{"formula": "β-brass (CuZn)", "case": "(111) biaxial strain, ε∥ = +2%, ε⊥ = 0", "xc": "PBEsol", "remark": "without LO-TO splitting", "ω_max(Γ) [cm-1]": 206}
{"formula": "rock-salt CaSe", "sg": "Fm-3m", "case": "+2.25% uniaxial strain along [001], other dimensions held", "xc": "PBEsol", "average distance from each atom to its closest neighbor [angstrom]": 2.934, "minimum first-shell distance around Ca [angstrom]": 2.934, "first-shell Ca bond distance (max.) [angstrom]": 3.000}